Computed values

formula  symmetry  method  result  observed
RbTl2TcBr8  P2/m  r2SCAN+rVV10  electron occupation of the 4p subshell per rubidium atom 6.0; DOS-weighted average of E − E_VBM over occupied Rb 4p states -10.22 eV; electron occupation of the 6s subshell per thallium atom 1.8; DOS-weighted average of E − E_VBM over occupied Tl 6s states -4.21 eV; electron occupation of the 6p subshell per thallium atom 1.0; electron occupation of the 4d subshell per technetium atom 5.4  -
Hf3Ni4Sb4  I-42m  r2SCAN+SOC  VB spin splitting 9 meV; valence-band linear Rashba/Dresselhaus spin-splitting coefficient 0.21 eV Å; conduction band spin-splitting energy 7 meV  -
K2BeS2  Ibam  r2SCAN+SOC  r²SCAN energy gap with spin-orbit interaction 3.84 eV  -
C18H6F18N2  P-1  HSE06  calculated min. direct gap 4.17 eV; calculated E_g^SOC 3.99 eV  -
Mg3Ir4Al  P4/mmm  r²SCAN  reflectivity at 450 nm 49 %; reflectivity at 550 nm 49 %; reflectivity at 633 nm 55 %; reflectivity at 650 nm 56 %  -
In6Se3S2  R-3m  r2SCAN+rVV10  mean atomic volume 25.1 Å³ per atom  -
PbSnCl4  P2_1/c  r2SCAN+rVV10 shifted to the HSE06 gap  threshold energy for direct absorption of 1 per micrometer 3.46 eV; calculated E_onset − E_g 0.08 eV; threshold energy for direct absorption of 10 per micrometer 3.93 eV; absorption coefficient at 589 nm from direct transitions 0.00 per μm; ideal solar conversion efficiency of a 0.5 micron thick PV cell without phonon-assisted absorption 1.4 %  -
Au4InSnBi2  Imma  r²SCAN  principal component of the electric field gradient at the indium site -2.83 ×10²¹ V/m²; electric field gradient asymmetry η at the indium nucleus 0.50; magnitude of the In quadrupole coupling constant 52.7 MHz; highest NQR transition frequency for In 8.61 MHz; principal component of the electric field gradient at the tin site -5.27 ×10²¹ V/m²; electric field gradient asymmetry η at the tin nucleus 0.05  -
Sc2ZnAl3  R-3m  r²SCAN  magnetic polarization J 0.047 T; spin polarization at E_F 8 %  -
TlNbO3  R-3  r2SCAN+rVV10  m_e* (DOS) 4.7 m0; effective density of states in the conduction band at 300 K 2.6e+20 per cm³; splitting between the lowest and second-lowest conduction bands 0.19 eV; hole mass 0.80 m0; density of states effective mass of holes 0.88 m0; valence band effective density of states N_v at 300 K 2.1e+19 per cm³  -
La3Pt4Ge4  Immm  r²SCAN  color coordinate L* 68; colour parameter a* 5; CIELAB b* 1; CIE 1976 a,b chroma 6  -
Ti2S3  R-3  r²SCAN  modulus of elasticity in shear 62.4 GPa; Young modulus 151 GPa; ν 0.21; density ρ 3.60 g/cm^3; inverse volume compressibility 85.1 GPa; A^U 0.10  Ti2S3 (hexagonal): density = 3.56 g/cm³